Computed values

Q: What does PBEsol give for HfMoN2 (space group P3m1, #156) (-1.6% (0001) biaxial strain)?
A: The lattice constant a is 2.891 Å, the lattice constant c is 17.31 Å, the density is 12.02 g/cm³, the mean distance to the nearest neighbour is 2.194 Å, the shortest distance from Mo to its first shell of neighbours is 2.171 Å and the longest distance from Mo to its first shell of neighbours is 2.180 Å.

Task: estimate the r2SCAN result for Nb2TiWO8 (space group Cm, #8) (ε_[001] = +1.5%, uniaxial).
Answer: lattice constant a 12.72 Å, lattice constant b 3.913 Å, lattice constant c 6.474 Å, density 5.917 g/cm³, mean distance to the nearest neighbour 1.909 Å and shortest distance from Ti to its first shell of neighbours 1.942 Å